Computed values

Calculations on Co substituting for Hg in zinc-blende HgSe in F-43m (12.5% Co) with MS-B86bl yield a total magnetic moment per cell of 2.969 μ_B and a largest local magnetic moment (spin contribution) of 2.446 μ_B. Calculations on a neutral I-on-Ge antisite in Cs2GeI4 in I4/mmm (35-atom cell) with r²SCANh (remark: doubtful) yield a total magnetic moment per cell of 3 μ_B. Calculations on a neutral Cu-on-La antisite in BaLa4FeCu4O13 in P4/m (46-atom cell) with HSE06 (remark: doubtful) yield a total magnetic moment per cell of 8 μ_B and a largest local magnetic moment (spin contribution) of 4.132 μ_B. With vdW-DF-C09, we obtain for LuGaB2O5N in #1 (middle pair) a total magnetic moment per cell of 2 μ_B and a largest local magnetic moment (spin contribution) of 0.692 μ_B. With WC, we obtain for platinum-site molybdenum (Mo_Pt) in PtS in #131 (5% Mo) (remark: doubtful: the moment doesn't fit the electron count, so bands are partly filled on this k-mesh) a total magnetic moment per cell of 0.541 μ_B and a largest local magnetic moment (spin contribution) of 0.363 μ_B. With r²SCAN, we obtain for selenium-site chlorine (Cl_Se) in NaAlSe2 in #122 (1 in 16) a total magnetic moment per cell of 1 μ_B and a largest local magnetic moment (spin contribution) of 0.149 μ_B. With r²SCAN, we obtain for sulfur-site antimony (Sb_S) (site 1 of 2) in a sheet of ZrS2Br2 (8.33% Sb) a total magnetic moment per cell of 1 μ_B and a largest local magnetic moment (spin contribution) of 0.179 μ_B. With PBEsol, we obtain for a neutral oxygen-site vacancy (V_O) in SrNiTeO6 in #149 (27-atom cell) a total magnetic moment per cell of 2 μ_B and a largest local magnetic moment (spin contribution) of 0.708 μ_B.